Calculated properties

| formula | space group | case | method | remark | result |
|---|---|---|---|---|---|
| a-In-Zn-O (cation ratio In:Zn = 1:3) | - | O atom (bonded to 1 In and 2 Zn; 3.21 Å from the defect) at interstitial H (charge +1; as a hydroxyl; nearest metals Zn at 2.3 Å, Zn at 2.4 Å, In at 2.6 Å, In at 2.8 Å and In at 2.9 Å) | HSE06 on r2SCAN geometries | such values missed their lab check; a learned potential made the glass | ¹⁷O QCC (C_Q) -2.04 MHz |
| initially clean Si(100)-p(2×2) (asymmetric dimers) with 3.4 HBr/nm² added | - | recoil ejection of H from the surface, 1.18 nm² slab at 0 K, H launched along the outward normal from 0.62 Å below the top atom, 1 bond to substrate Si | r2SCAN molecular dynamics | this method missed its lab check on differences between elements' cohesive energies; from the kinematics of one elastic head-on hit from behind, so not a sputtering threshold | E_min for He ions to deliver the threshold recoil 5.63 eV; E_min for Ne ions to deliver the threshold recoil 20.0 eV; E_min for Ar ions to deliver the threshold recoil 37.7 eV; E_min for Kr ions to deliver the threshold recoil 77.1 eV; E_min for Xe ions to deliver the threshold recoil 120 eV; incident e⁻ energy at the onset of ejection by direct momentum transfer 1.66 keV |
| nickel silicide (Ni2Si) | Pnma, no. 62 | vacancy-assisted magnesium migration, replacing nickel, paired with a nickel vacancy, b the shortest and c the longest axis | r²SCAN | this method missed its lab check | extrinsic diffusion activation energy (fixed vacancy concentration) 1.29 eV |
| one Zr atom on a substrate-free 1T-PtS2 single layer with an isolated S vacancy in the upper atomic plane of S | - | - | rev-vdW-DF2 on r2SCAN+rVV10 geometries | not checked against measurements; a trap on the path costs more to leave; from below, a trap on the path costs more to leave; assumes that the spin changes freely | Ea for penetration of the sheet from above, from the landing site 2.61 eV; permeation barrier through the sheet from the lower side, relative to the adsorption site where the atom lands 0.24 eV |
| cubic GaAs | - | Ta_Ga center, overall spin moment 1 μB when the defect charge is +1, 2 μB when it is 0 | r²SCAN | - | offset ΔQ of the potential energy curve minima for charge states +1 and 0 1.22 amu^½ Å; maximum atomic displacement between charge states +1 and 0 0.04 Å |
| α-Al2O3 | - | F_O-La_Al, charge -1, atom: F with 2 Al at 1.81 to 2.03 Å, 4 O at 2.17 to 2.29 Å and 1 La at 2.33 Å, part of the defect | HSE06 ΔSCF on r2SCAN geometries | such values missed their lab check, which had only other elements | ΔEB(F 1s) relative to F_O (q = +1) -3.88 eV |
| am-HfO2 with a surface F concentration of 6.7 at./nm² | - | surface Hf atom (bonded to 5 O, F and H; 3.4 Å below the adsorbate-free surface's top heavy atom) beside intact adsorbed SiHMe3, 0.84 nm⁻² coverage | HSE06 ΔSCF on r2SCAN+rVV10 geometries | its lab check passed, but had no case like this; one small patch, and a learned potential made the glass; the surface is metastable, as it has a lower form; its calibration, in a metal, may not carry over; less sure for a transition metal in a compound | Hf 4f7/2 binding energy (referenced to the vacuum level of the adsorbate-free surface, calibrated to one measured line) 22.53 eV |
| clean monoclinic WO3(001) surface | - | etch step SOCl2(g) → 2 Cl (each on 1 W) + SO (on 1 O) (SOCl2 breaking its S-Cl bond), simulation cell with a 1.08 nm² cross-section parallel to the surface | r2SCAN+rVV10 | - | chlorine-sulfur distance in the transition-state geometry, for the bond that breaks 2.75 Å; lower bound on the imaginary frequency of the transition state 158 cm⁻¹ |
| wurtzite AlN | - | Ag_Al center, q = +1, 3 unpaired e⁻, directional avg., excl. free-carrier scattering | r2SCAN + T-matrix and Boltzmann transport | this method missed its lab check on dopants that give free carriers; the defect's scattering is probably a little low; leaves out scattering by the defect's spin or reorientation | defect concentration for a 10% reduction in lattice thermal conductivity at 300 K 2.1e+18 cm⁻³; defect concentration for a 50% reduction in lattice thermal conductivity at 300 K 4.4e+19 cm⁻³ |
| amorphous In-Ga-Zn-O (In:Ga:Zn = 1:3:6) | - | nearest metal to an H on metal at an O vacancy holding one H (charge +1) | LAK ΔSCF on r2SCAN geometries | not checked against measurements; a learned potential made the glass; some sites include a lasting rearrangement of the glass | 1-sigma scatter of the Ga 2p core-electron binding energy shift (ΔCEBE) across 13 sites where the atom concerned is gallium 0.26 eV; 1-sigma scatter of the Zn 2p core-electron binding energy shift (ΔCEBE) across 9 sites where the atom concerned is zinc 0.19 eV |
| amorphous InGaZnO4 with 6.9 OH/nm² | - | band of the bend of OH bonded to Ga and W (the higher in wavenumber of 2 such; one mode per cell) at the reacting site after the step O-H* + WF6 → O-WF5* + HF, cell covering 1.2 square nanometres | rev-vdW-DF2 | such values missed their lab check in r2SCAN+rVV10; one small patch, and a learned potential made the glass; the product may have lower forms | wave number (harmonic) 917 cm⁻¹ |
| amorphous In-Ga-Zn-O (In:Ga:Zn = 10:1:1) | - | O atom (bonded to 3 In and 1 Ga at 2.00 to 2.36 Å), non-defective cell, melt-quench realization 6 | r2SCAN with semicore states | such values missed their lab check; a learned potential made the glass | ¹⁷O QCC (C_Q) 1.65 MHz |
| hydrogenated amorphous carbon (a-C:H) with 36% H (modelled as C96H54) | - | reaction C-C + HBr → C-Br + H-C of one molecule with one C-C bond, at one 1.57 Å bond picked as typical, with the attacked C bonded to 1 H and 3 C, and the leaving C to 4 C at angles of 98°, 104° and 121° to the bond | r2SCAN on r2SCAN+rVV10 geometries | not checked against measurements; the glass is a bond-switching model | E(pre-reaction complex) − E(empty glass) − E(free molecule) 1.79 eV |
| Os | P63/mmc, no. 194 | free-standing 1.08 nm thick (0001) film, thickness: 5 atomic layers, adsorbate: Cl (ordered, top side only), coverage: 7.7 atoms/nm² | r²SCAN | this method missed its lab check on elements' work functions | work function Φ averaged over both faces 5.23 eV |
| N2H4* → NH2NH* + H* on Ir(211) at a MeCp precoverage of 1.6 nm⁻² | - | 1.82 nm² of surface per periodic cell | harmonic transition-state theory on rev-vdW-DF2 | this method missed its lab check on clean surfaces' barriers; any barrier to entering the layer is left out | common logarithm of the reaction probability per surface collision from the gas phase at 300 °C, layer blocking not included 0.0 |
| AlEt3 adsorbed on bare hexagonal La2O3(0001) | - | intact molecule, surface coverage 0.83 nm^-2 | r2SCAN+rVV10 | - | net QTAIM charge of the adsorbate 0.00 e; adsorption-induced vacuum level shift 0.44 eV |
| lone Ti adatom on stepped Ru(0001) at the B step (triangular microfacet) | - | - | transition-state theory on PBEsol | the same calculation in r2SCAN+rVV10 missed its lab check on barriers; the prefactor is assumed, and may be tenfold off | step-down rate per path via exchange with a step-edge atom at 25 °C 15 s⁻¹; step-down rate per path via exchange with a step-edge atom at 100 °C 2900 s⁻¹; step-down rate per path via exchange with a step-edge atom at 250 °C 1.2e+06 s⁻¹; step-down rate per path via exchange with a step-edge atom at 400 °C 3.4e+07 s⁻¹ |
| an O vacancy near the interface of HfO2 on GaAs(110) | - | 4.2 Å into the amorphous HfO2 from interface 1, the upper (110) face of GaAs against HfO2, at a site bonded to 4 Hf, Fermi level at the VBM of GaAs, against O2 molecules | HSE | one site in one model; not converged with the cell's size; not checked against measurements | defect formation energy in charge state +1 6.09 eV |
| V_N + H near the Al2SiO5/GaN(0001) interface | - | 1.5 Å deep in GaN, interface 1, Ga-face (0001) GaN/Al2SiO5 | HSE | one site in one model; the defect moves or rebonds away from this site; includes a wider rearrangement of the stack; the passivant doesn't stay bonded at the defect; its depth differs with its charge; not checked against measurements | H binding energy, EF at the valence band top of GaN, reference interstitial H 5.1 Å into GaN, positive when bound 0.54 eV; binding energy (bound if positive) versus interstitial H at a depth of 5.1 Å in GaN, Fermi energy at mid-gap of GaN 0.54 eV |
| amorphous In-Ga-Zn oxide (In:Ga:Zn = 2:1:2) | - | Ga atom (bonded to 5 O; 3.03 Å from the defect) at interstitial H (charge -1; as a hydroxyl; nearest metals Zn at 2.6 Å, Zn at 2.7 Å, In at 2.7 Å, Ga at 3.0 Å and Zn at 3.2 Å) | HSE06 on r2SCAN geometries | such values missed their lab check; a learned potential made the glass; it may ionize in a larger cell; metals trap two of the electrons, and in HSE06 such forms are almost never as stable as charge +1; includes a lasting rearrangement of the glass | gallium-71 quadrupolar coupling C_Q -12.8 MHz |
| α-In2Se3-type monolayer of In2Se2Te (Se-In-Se-In-Te from the bottom) | - | the polar form is the one with its fourfold metal below, in a form with sixfold metals and the middle anion off-centre, on its own relaxed lattice | GGA-PBEsol | not checked against measurements; rough, as the gap is nearly or fully closed; the gap closes away from the polar form, so it's sensitive to the k-mesh | energy difference ΔE with respect to the polar phase 27.20 meV per 5-atom cell |
| amorphous In-Ga-Zn-O (In:Ga:Zn = 1:2:1) | - | O atom (bonded to 3 Ga; 2.43 Å from the defect) at interstitial H (charge +1; as a hydroxyl; nearest metals Ga at 2.5 Å, In at 2.7 Å, In at 3.0 Å, Zn at 3.0 Å and Ga at 3.1 Å) | HSE06 on r2SCAN geometries | such values missed their lab check; a learned potential made the glass | ¹⁷O QCC (C_Q) 4.13 MHz |
| bilayer of MoSiGeN4 (N-Ge-N-Mo-N-Si-N from the bottom) on MoSi2N4 sliding from AbBcBbA BcCaCcB to AbBcBbA CaAbAaC stacking | - | sites labeled bottom to top, uppercase for anions and lowercase for cations, strained to the same lattice parameter | HSE06-D3(BJ) on r2SCAN+rVV10 geometries | not checked against measurements | Δ(V_vac,top − V_vac,bottom) -220.7 mV; switchable P_2D (half the absolute change in vertical dipole per area) 0.977 pC/m |
| amorphous TiN with one added Nb atom | - | atom relaxed after insertion at the largest voids, unweighted mean over sites | RPBE on r2SCAN geometries | the same calculation in r2SCAN missed its lab check; a learned potential made the glass; the glass settled further at some sites; some hops don't start from their lowest state; single hops understate the barrier to diffusion | minimum single-hop barrier 2.15 eV; insertion energy at the transition state of the easiest hop, with respect to bulk Nb 2.69 eV |
| perovskite BaTiO3 with 1 Al for Ti and 1 Nb for Ti in 8 formula units | - | lowest arrangement found, stress-free, space group Cm, pseudocubic axes a ≤ b ≤ c | r2SCAN+rVV10 | not checked against measurements; the cell is polar, so this may be a frozen ferroelectric's response; includes local shifts around the defects | point-charge polarization with formal ionic charges 14.5 μC/cm2 |
| GaAlSb2 | P-4m2 | interstitial Si, an ordered alloy | DD-RSH-CAM | a lower state may be missing; spin-orbit coupling matters here, and is left out; a charge may not be stable; this method missed its lab check | charge-state transition level (0/−1) referenced to the VBM 1.03 eV; charge-state transition level (0/−1) under the CBM 0.13 eV; charge-state transition level (−1/−2) referenced to the VBM 1.12 eV; charge-state transition level (−1/−2) under the CBM 0.04 eV |
| InMe3 adsorbed on a free monolayer of MoSe2 | - | coverage 0.66 per nm², intact | RPBE-D3//r2SCAN+rVV10 | not checked against measurements | E_slab+ads − E_slab − E_ads,free -0.63 eV |
| solid Ti2(C8H14NO2)2(OiPr)6 (C8H14NO2 has SMILES COCCN=C(C)C=C(C)[O-]) | - | molecular crystal, space group P-1, 1 formula unit per primitive cell, hypothetical packing copied from the Zr analogue | rev-vdW-DF2 | - | mass per unit volume 1.280 g/cm³; lowest optical phonon frequency at Γ 36 cm⁻¹ |
| germanium (111) surface, fully hydrogen-terminated with one H per top Ge atom, after adsorbing 4.8 H per nm² | - | simulation cell with a 1.25 nm² cross-section parallel to the surface | r2SCAN+rVV10 | a rebuilt layer, which a real surface needn't reach | mean Bader charge of added H bonded to 1 Ge -0.31 e; d(H-Ge), mean for added H bonded to 1 Ge 1.527 Å |
| amorphous In-Ga-Zn-O (In:Ga:Zn = 5:1:6) | - | O atom (bonded to 3 In; to 3 In and 1 Zn without the defect; 2.77 Å from the defect) at an O vacancy holding one H (charge +1; as H on metal; the missing O was bonded to 3 In and 1 Zn; nearest metals Zn at 2.0 Å, In at 2.3 Å, In at 2.4 Å, In at 2.8 Å and In at 2.8 Å) | r²SCAN | not checked against measurements; a learned potential made the glass; without the cell's charged background, about 0.2 eV higher per unit of positive charge; with the core hole its sign may differ | O 1s XPS binding energy shift (initial-state approximation) referenced to the mean of all O sites in the defect-free film 0.01 eV; initial-state oxygen 1s core-electron binding energy minus that of the same atom without the defect -0.01 eV |
| a-In-Ga-O (cation ratio In:Ga = 1:5) | - | O atom (bonded to 3 Ga; 3.05 Å from the defect) at interstitial H (charge -1; as H on metal; nearest metals Ga at 1.5 Å, Ga at 2.3 Å, Ga at 2.9 Å, Ga at 3.3 Å and In at 3.4 Å) | LAK on r2SCAN geometries | such values missed their lab check; a learned potential made the glass; usually not the lowest form at this charge | ¹⁷O QCC (C_Q) 4.26 MHz |
| Pca2₁ HfO2 with Y on 12.5% and W on 6.25% of the cation sites | - | zero external stress, single Hf26Y4W2O64 SQS cell, lowest-lying free (unconstrained) switching path found, 32-f.u. cell | r2SCAN+rVV10 | not checked against measurements; the saddle is unconfirmed; its saddle is one of uniform reversal | polarization switching barrier 28.8 meV per formula unit |